DFT results

Compound, Space group, Functional, Remark, Result
CaTa2O6, P4/mmm, r²SCAN, -, C33 472.6 GPa; C44 56.98 GPa; Poisson's ratio (Voigt–Reuss–Hill average) 0.303; polycrystalline longitudinal sound velocity 7.180 km s⁻¹; polycrystalline transverse sound velocity 3.819 km s⁻¹; θ_D^el 533.9 K
Mg3Al3Si2TaO14, #150, r2SCAN-L, doubtful, electron effective mass 3.71 m_0